compound; space group; functional; width of hyperbolic range [eV]; mean interband ε2 from 800 to 2500 nm
Sr2SnGe2; P4/mbm; r²SCAN; 0.00; 23
Ga₄NiNd; Cmcm, No. 63; r²SCAN; 0.00; 47
WLa₂N₃; Immm, No. 71; r²SCAN; 0.52; 3.9
In₅PtPdCa; Imm2, No. 44; r²SCAN; 0.00; 41
La₄AsPS₂; P2/m, No. 10; r2SCAN+rVV10; 0.00; 0.81
Au₃Sr₅; I4/mcm, No. 140; r²SCAN; 0.00; 35
LaNiRhIn; Pmma; r²SCAN; 0.00; 36
Mg2Cu3In; P63/mmc; r²SCAN; 0.00; 46
GaIn₄Mg₁₅; P4/mmm, No. 123; r²SCAN; 0.00; 43
Mg₄Sr₃; I4/mmm, No. 139; r²SCAN; 0.00; 29
Y₄Te₃S; R3̄m, No. 166; r2SCAN+rVV10; 0.24; 25
Ga₄AuCa; Cmcm, No. 63; r²SCAN; 0.00; 61
Au₂Pt; R3̄m, No. 166; r²SCAN; 0.00; 29
RhSc₆Se₂; P6̄2m, No. 189; r²SCAN; 0.00; 35
Pt₄PdCa₂Sb₃; P4̄m2, No. 115; r²SCAN; 0.00; 25
Zn₂Ni₃Ge; P3̄m1, No. 164; r²SCAN; 0.00; 12